{"compound": "HfAuSi", "space_group": "No. 62", "system": "Au-197 Moessbauer spectrometry", "method": "r²SCAN", "gold quadrupole splitting Δ [mm/s]": 1.21, "electric field gradient (EFG) Vzz at gold nuclei [×10²¹ V/m²]": 11.1, "EFG asymmetry parameter η at the Au site": 0.41}
{"compound": "Mg4Ir", "space_group": "I4/m", "system": "193Ir Mössbauer spectrum", "method": "r²SCAN", "iridium quadrupole splitting Δ [mm/s]": 0.70, "electric field gradient (EFG) Vzz at iridium nuclei [×10²¹ V/m²]": 4.54, "EFG asymmetry parameter η at the Ir site": 0.00}
{"compound": "Ba2AuSn3", "space_group": "No. 69", "system": "Au-197 Moessbauer spectrometry", "method": "r²SCAN", "gold quadrupole splitting Δ [mm/s]": 2.66, "electric field gradient (EFG) Vzz at gold nuclei [×10²¹ V/m²]": 25.0, "EFG asymmetry parameter η at the Au site": 0.02}
{"compound": "Sr2PtAuGa4", "space_group": "No. 38", "system": "Au-197 Moessbauer spectrometry", "method": "r²SCAN", "gold quadrupole splitting Δ [mm/s]": -1.30, "electric field gradient (EFG) Vzz at gold nuclei [×10²¹ V/m²]": -10.8, "EFG asymmetry parameter η at the Au site": 0.93}
{"compound": "AcRuIrGe2", "space_group": "I-4m2", "system": "193Ir Mössbauer spectrum", "method": "r²SCAN", "iridium quadrupole splitting Δ [mm/s]": 1.00, "electric field gradient (EFG) Vzz at iridium nuclei [×10²¹ V/m²]": 6.52, "EFG asymmetry parameter η at the Ir site": 0.00}
{"compound": "SrIr3Sn2", "space_group": "No. 191", "system": "Ir-193 Moessbauer spectrometry", "method": "r²SCAN", "iridium quadrupole splitting Δ [mm/s]": 1.25, "electric field gradient (EFG) Vzz at iridium nuclei [×10²¹ V/m²]": 8.10, "EFG asymmetry parameter η at the Ir site": 0.07}
{"compound": "MgZrAu2", "space_group": "No. 123", "system": "Au-197 Moessbauer spectrometry", "method": "r²SCAN", "gold quadrupole splitting Δ [mm/s]": -0.67, "electric field gradient (EFG) Vzz at gold nuclei [×10²¹ V/m²]": -6.31, "EFG asymmetry parameter η at the Au site": 0.00}
{"compound": "Ca3AuZn2", "space_group": "No. 123", "system": "Au-197 Moessbauer spectrometry", "method": "r²SCAN", "gold quadrupole splitting Δ [mm/s]": -0.62, "electric field gradient (EFG) Vzz at gold nuclei [×10²¹ V/m²]": -5.80, "EFG asymmetry parameter η at the Au site": 0.00}
{"compound": "Ag14AuTe", "space_group": "No. 38", "system": "Au-197 Moessbauer spectrometry", "method": "r²SCAN", "gold quadrupole splitting Δ [mm/s]": -0.87, "electric field gradient (EFG) Vzz at gold nuclei [×10²¹ V/m²]": -7.87, "EFG asymmetry parameter η at the Au site": 0.51}
{"compound": "Ba8RhAu2Ga", "space_group": "No. 65", "system": "Au-197 Moessbauer spectrometry", "method": "r²SCAN", "gold quadrupole splitting Δ [mm/s]": -0.57, "electric field gradient (EFG) Vzz at gold nuclei [×10²¹ V/m²]": -5.03, "EFG asymmetry parameter η at the Au site": 0.67}
{"compound": "SrY2AgAu2In3", "space_group": "No. 38", "system": "Au-197 Moessbauer spectrometry", "method": "r²SCAN", "gold quadrupole splitting Δ [mm/s]": 2.77, "electric field gradient (EFG) Vzz at gold nuclei [×10²¹ V/m²]": 26.1, "EFG asymmetry parameter η at the Au site": 0.07}
{"compound": "Pd9AuSn2", "space_group": "No. 123", "system": "Au-197 Moessbauer spectrometry", "method": "r²SCAN", "gold quadrupole splitting Δ [mm/s]": 0.28, "electric field gradient (EFG) Vzz at gold nuclei [×10²¹ V/m²]": 2.62, "EFG asymmetry parameter η at the Au site": 0.00}